Within DFT (PBE), GaAlNSb (Pmc21) (remark: doubtful) is found to have a DOS within ~0.2 eV of E_F of 0.369 states/eV per atom.
BiPd (P6₃/mmc, No. 194) (+2.4% uniaxial deformation along [11̄00], cell otherwise fixed) was studied in DFT (PBEsol), where its DOS within ~0.2 eV of E_F equals 0.505 states/eV per atom, its average Fermi velocity equals 8.245 10⁵ m/s, its energy relative to the unstrained structure equals 5.048 meV per atom and its longitudinal stress in uniaxial tension (+) or compression (−) equals 2.923 GPa.
Within DFT (r2SCAN), PbSi₃CGe₃ (R3m, No. 160) is found to have a DOS within ~0.2 eV of E_F of 0.135 states/eV per atom.
YTiO₃ (R3̄c, No. 167) was studied in DFT (PBEsol), where its DOS within ~0.2 eV of E_F equals 0.414 states/eV per atom, its spin polarization near the Fermi level equals 67.46 % and its maximum spin magnetic moment on a single atom equals 0.733 μB. As measured, YTiO3 (Pnma) has an ordered moment of 0.77 μB (powder, for Ti, low temperature, neutron diffraction).